We ran r²SCAN+rVV10 on iPrOH adsorbed on bare monoclinic HfO2(-111) (coverage 0.76 per nm², intact) and found that its shortest O_ads–Hf_surf bond distance is 2.21 Å, its minimum H···O distance of the O–H···O hydrogen bonds donated by the adsorbate is 1.50 Å, its largest Δr(O–H) upon adsorption is 0.084 Å and its largest Δr(C–O) upon adsorption is 0.013 Å.